Calculated properties

| crystal | symmetry | theory | result |
|---|---|---|---|
| (110)-oriented monoclinic Ag2GaTe3 surface | Cc, monoclinic | r2SCAN+rVV10 | surface energy 0.39 J/m^2 |
| rhombohedral CaBi2Te4 | R-3m, rhombohedral | Boltzmann equation in r2SCAN+rVV10 | coherence fraction κC/(κP + κC) at room temperature from r2SCAN BTE calculations 4.52 %; highest-to-lowest directional ratio of lattice thermal conductivity κl at room temperature obtained by solving the BTE with r2SCAN force constants 3.31; lattice thermal conductivity along the least conductive direction at room temperature (BTE, r2SCAN) 0.84 W/m-K; average frequency-normalised phonon linewidth at room temperature (Boltzmann transport, r2SCAN) 1.59 %; r2SCAN BTE lattice thermal conductivity at room temperature, averaged over x, y and z 2.12 W/m-K |